First-principles data

| Crystal | Symmetry | Case | Functional | Remark | Result |
|---|---|---|---|---|---|
| Ruddlesden-Popper strontium orthotitanate | - | substitutional As on the O site (next to 1 Ti), 1 in 20 | r2SCAN | - | total magnetization of the cell 1 μB; largest on-site spin moment 0.450 μB |
| cubic Mg6TiO8 | Fm-3m, cubic | substitutional Ga on the Mg site, 4.17% Ga | ωB97X | - | total magnetization of the cell 1 μB; largest on-site spin moment 0.429 μB |
| rhombohedral EuAl3B4O12 | R32, rhombohedral | substitutional F on the O site (site 2 of 3), 1 in 24 | HISS | - | total magnetization of the cell 13 μB |
| monoclinic Sr3IrO6 | P2_1/c, monoclinic | neutral missing O atom (site 1 of 3), 40-atom cell | r2SCAN+D3(BJ)-ATM | not the ground state | total magnetization of the cell 8 μB; largest on-site spin moment 1.337 μB |
| orthorhombic potassium difluorophosphate | Pnma, orthorhombic | neutral missing P atom, 24-atom cell | r2SCAN | - | total magnetization of the cell 3 μB; largest on-site spin moment 0.689 μB |
| trigonal BaMnP2S8 | P-3, trigonal | substitutional As on the P site, 1 in 6 | r2SCAN+rVV10 | - | total magnetization of the cell 9 μB; largest on-site spin moment 3.088 μB |
| rhombohedral InAl3P4 | R3m, rhombohedral | neutral missing Al atom (site 1 of 3), 32-atom cell | vdW-DF-cx | - | total magnetization of the cell 0.942 μB; largest on-site spin moment 0.105 μB |
| diaboleite (H4Pb2CuO4Cl2) | - | substitutional S on the Cl site (1-fold site), 1 in 4 | PBEsol | - | total magnetization of the cell 3 μB; largest on-site spin moment 0.738 μB |